{"formula": "Be5Sb2Te4", "sg": "C2221", "xc": "r2SCAN+rVV10", "shear modulus μ [GPa]": 37, "Young's modulus [GPa]": 91}
{"formula": "AgBe2InTe4", "sg": "I-42m, #121", "xc": "HSE06+D3", "theoretical smallest valence-to-conduction band separation at the same k-point [eV]": 2.24, "ρ_calc [g cm⁻³]": 5.92}
{"formula": "O48Si21V2Zn", "sg": "C2, #5", "xc": "r2SCAN+rVV10", "bulk modulus B [GPa]": 38}
{"formula": "As12Ga11Tl", "sg": "P3m1, #156", "xc": "r2SCAN meta-GGA", "heat of formation [eV per atom]": -0.40}
{"formula": "Fe2P-type GePt2", "sg": "P-62m, #189", "xc": "r2SCAN meta-GGA", "bulk modulus B [GPa]": 186}
{"formula": "AlAuBe2Hg2Te6", "sg": "C2, #5", "xc": "HSE06 hybrid DFT", "theoretical smallest valence-to-conduction band separation at the same k-point [eV]": 1.50}
{"formula": "Al2CaHf2O12Y2Zn", "sg": "I-42d, #122", "xc": "an estimate of Ce³⁺'s light (r2SCAN+U ΔSCF and a learned potential's force constants)", "estimated Stokes shift for trivalent cerium [eV]": 0.27, "estimated FWHM of each of the two Ce³⁺ emission bands at room temperature [meV]": 220}
{"formula": "Cu2GeHgS3Se", "sg": "Cm, #8", "case": "hydrogen in an interstitial position", "xc": "the study of a defect (r2SCAN, against HSE06's band edges)", "mid-gap defect formation energy in the most favourable chemical-potential limit [eV]": 1.34}
{"formula": "PaS2I", "sg": "Cmcm", "xc": "HSE06 hybrid DFT", "theoretical smallest valence-to-conduction band separation at the same k-point [eV]": 0.77, "theoretical band gap including spin-orbit coupling [eV]": 0.60}
{"formula": "CoGeNb", "sg": "F-43m, #216", "xc": "DFT (PBEsol)", "heat of formation [eV per atom]": -0.58}
{"formula": "Nd3Si6N11", "sg": "P4bm", "xc": "HSEsol", "remark": "4f levels left out", "theoretical VBM–CBM gap [eV]": 4.13}
{"formula": "O3Pb2", "sg": "R3c, #161", "xc": "r2SCAN+rVV10", "shear modulus μ [GPa]": 41, "Young's modulus [GPa]": 109}
{"formula": "AsBa4BrTe2", "sg": "I4/mmm, #139", "xc": "r2SCAN+rVV10", "heat of formation [eV per atom]": -1.98}
{"formula": "Cu3Nb2O12Ti2(201) surface", "sg": "Pn-3, #201", "xc": "r2SCAN+U", "remark": "may be polar", "specific surface energy [J/m^2]": 1.30}
{"formula": "FeCo3Pt2", "sg": "P2/c", "xc": "r2SCAN meta-GGA", "heat of formation [eV per atom]": -0.12}
{"formula": "Cs8F21H3K4La4", "sg": "P-1, #2", "xc": "r2SCAN+U ΔSCF, scaled to measurement", "estimated lowest 4f→5d absorption energy of Ce³⁺ [eV]": 2.20}